First-principles data

Q: What does r²SCAN+rVV10 give for lutetium-doped ZrO2, antipolar orthorhombic phase (Pbca), 12.5% of cation sites doped, 3.12% of oxygen sites vacant as compensation (cell and ions relaxed to zero stress, single Zr28Lu4O62 SQS cell) (remark: not checked against measurements)?
A: The shortest pseudocubic lattice parameter is 5.079 Å, the length of the middle pseudocubic axis is 5.123 Å and the largest pseudocubic lattice parameter is 5.250 Å.

Q: What does harmonic transition-state theory on rev-vdW-DF2 give for the reaction CHC(C)O* + O* → CC(C)O* + OH* on Mo(321) (remark: this method missed its lab check on barriers)?
A: The common logarithm of the rate constant of the forward reaction in s⁻¹ per site, at 200 °C and unit coverages is -5.3, the common logarithm of the rate constant of the forward reaction in s⁻¹ per site, at 300 °C and unit coverages is -2.1, the common logarithm of the rate constant of the forward reaction in s⁻¹ per site, at 400 °C and unit coverages is 0.2 and the log₁₀(k_−1/s⁻¹), reverse step, per site with θ = 1 for each reacting adsorbate, T = 300 °C is 4.0.

Task: estimate the HSE06-D3(BJ)//r²SCAN+rVV10 with a ωB97M-V cluster correction result for the reaction Si-H* + MoO2Cl2 → Si-Cl* + MoHO2Cl (ligand's swap with surface hydrogen) on Si(100) (2×1) surface with two H per dimer, one on each dimer atom (1.18 nm² supercell) (remark: not checked against measurements).
Answer: ΔE‡ (from the adsorbed state) 1.05 eV, ΔE_TS with reactants at infinite separation as reference 0.45 eV, activation energy of the reverse reaction starting from the adsorbed products 0.76 eV and ΔE‡_overall, largest rise from any state to a subsequent one, desorption step included 1.05 eV

Task: estimate the a collision-limit estimate on ωB97M(2)//PBE0-D3(BJ) result for the gas-phase reaction [LuF3]2 → 2 LuF3 (remark: not checked against measurements).
Answer: log10(k∞,max/s⁻¹) at 200 °C -11.3, log10(k∞,max/s⁻¹) at 300 °C -6.1 and log10(k∞,max/s⁻¹) at 400 °C -2.4

Task: estimate the PBEsol on r²SCAN geometries result for Na migration by the vacancy mechanism in CoSi2 (Fm-3m) (on Si's site, paired with a vacancy of Si) (remark: not checked against measurements; activation energies built on it missed their lab check).
Answer: migration energy for three-dimensional diffusion 2.79 eV and E_saddle,max (solute hops) − E_min (solute–vacancy pair) 2.83 eV

Task: estimate the scalar-relativistic PBE0 result for the Co–Ag pair (neutral atoms, isolated) (lowest-lying state found, central collision (b = 0), energy in the centre-of-mass frame) (remark: not checked against measurements).
Answer: distance of closest approach at 1 eV 1.898 Å, distance of closest approach at 3 eV 1.780 Å, distance of closest approach at 10 eV 1.575 Å, distance of closest approach at 30 eV 1.336 Å, distance of closest approach at 100 eV 1.063 Å and distance of closest approach at 300 eV 0.824 Å

Task: estimate the optB88-vdW//rev-vdW-DF2 result for SiI3N(C(CH3)(NCH3))(CH3) adsorbed on the mixed Co/Si-terminated CoSi(100) surface (remark: the same calculation in rev-vdW-DF2 missed its lab check on binding energies; a lower, chelated state may have been missed; some starts fell apart, so it may be short-lived).
Answer: harmonic Gibbs free energy of adsorption at 10 Pa and 200 °C -0.31 eV, harmonic Gibbs free energy of adsorption at 10 Pa and 300 °C 0.05 eV and harmonic Gibbs free energy of adsorption at 10 Pa and 400 °C 0.40 eV

Task: estimate the RPBE result for Co(0001) surface alloy with 25 at.% Sb in the outermost layer (remark: the added element's arrangement is assumed).
Answer: workfunction 4.28 eV

Task: estimate the PBE0-D3(BJ)/SMD//B3LYP-D4 result for the aqueous cleavage of the Ti-N bond of Ti(NH2)3-NHTi(NH2)3 (a cluster model of a nitrogen-rich nitride of Ti) by H3PO4 (3 extra explicit H2O, [etchant] = 1 M, incoming ligand coordinates to the metal first) (remark: this method missed its lab check; includes the metal's uptake of water; the metal may hold too few waters; forms with a further bridge, which can be much lower, were left out).
Answer: Gibbs energy change ΔG for forming the prereaction complex from the separated reactants at 25 °C -377.6 kJ/mol, ΔG(INT) relative to isolated reactants (bond unbroken, new metal-bound group other than H₂O, T = 25 °C) -439.4 kJ/mol and ΔG_PC relative to isolated reactants (T = 25 °C) -527.2 kJ/mol

Q: What does scalar-relativistic ωB97M-V give for the Li–Ti pair (neutral atoms, isolated) (lowest-energy state found, with respect to the isolated atoms) (remark: not checked against measurements)?
A: The interaction energy ΔE_int at 0.07 Å is 8450.8 eV, the interaction energy ΔE_int at 0.1 Å is 5011.2 eV, the interaction energy ΔE_int at 0.125 Å is 3538.7 eV, the interaction energy ΔE_int at 0.15 Å is 2630.8 eV, the interaction energy ΔE_int at 0.2 Å is 1595.5 eV and the interaction energy ΔE_int at 0.25 Å is 1030.0 eV.

Task: estimate the r²SCAN + harmonic transition-state theory result for H diffusing interstitially in HfN (Fm-3m) (over-barrier hopping only, P_H2 = 1 bar, extrapolated from the dilute limit, compound precipitation ignored) (remark: not checked against measurements).
Answer: log₁₀ of the permeability Φ (atoms m⁻¹ s⁻¹) at 100 °C -20.4, log₁₀ of the permeability Φ (atoms m⁻¹ s⁻¹) at 400 °C -2.7 and log₁₀ of the permeability Φ (atoms m⁻¹ s⁻¹) at 800 °C 5.5

Task: estimate the rev-vdW-DF2 result for a single W_Sc defect 4.8 Å beneath the Sc-terminated ScSi(010) surface (axes c < a < b) (remark: this method missed its lab check on pure metals; run without spin, though it may be magnetic).
Answer: ΔE_sub (W from W(s), Sc to Sc(s)) 2.02 eV

Task: estimate the r²SCAN+rVV10 result for a surface Ru atom (bonded to H and 9 Ru; level with the adsorbate-free surface's top heavy atom; one of 2 alike) beside reacted MeSH (split into CH3S (on Ru) and H (on Ru)) on bare (0001)-oriented ruthenium surface (θ = 0.99 nm⁻²) (remark: other products may be lower).
Answer: Ru–H bond length 1.93 Å, shortest Ru–Ru bond 2.57 Å and d_max(Ru–Ru) 2.74 Å

Task: estimate the rev-vdW-DF2//r²SCAN+rVV10 result for the reaction [C4H9O3P]H* + MoCl5 → [C4H9O3P]MoCl4* + HCl at a full inhibitor layer of butylphosphonic acid (bound by BuPO3H2 + OH* → PC4H10O3* + H2O; 3.4 per nm²) on amorphous SiO2 film surface with an areal OH density of 4.1/nm² (surface cell area 1.45 nm²) (remark: not checked against measurements; a chelated product may be lower; one patch of a glass that a learned potential made; the slab has a lower form).
Answer: energy of the adsorbed products relative to the separated reactants -0.50 eV and ΔE_r for non-interacting reactants going to non-interacting products 0.10 eV

Q: What does r²SCAN+rVV10//rev-vdW-DF2 give for the reaction Rh(acac)(CO)2* + O* → Rh(CO)2* + CH3C(O)2CHC(CH3)O* on Rh(111) (acac: acetylacetonate) (remark: this method puts whole depositions too far uphill; the slab's lower magnetic state isn't used)?
A: The reaction energy E_rxn, non-interacting separate adsorbates is 1.11 eV.

Task: estimate the PBEsol on r²SCAN geometries result for the antiphase domain boundary on (110) in InAs (F-43m) (hole-doped to 2×10²⁰ free carriers/cm³, after lateral sliding from ideal registry) (remark: not checked against measurements).
Answer: fault energy per unit area 343 mJ/m²